DFT results

## MgPtAu (Cmcm, no. 63)
r²SCAN results
magnesium electric field gradient (V_zz): 0.22 ×10²¹ V/m²
(V_xx − V_yy)/V_zz at the Mg site: 0.71
modulus of the magnesium nuclear quadrupole coupling e²Qq/h: 1.07 MHz
max. NQR freq. (Mg): 0.296 MHz

## TlTmTe2 (R-3m)
r2SCAN+rVV10 results
thallium electric field gradient (V_zz): -3.68 ×10²¹ V/m²
(V_xx − V_yy)/V_zz at the Tl site: 0.00
tellurium electric field gradient (V_zz): 3.57 ×10²¹ V/m²
(V_xx − V_yy)/V_zz at the Te site: 0.00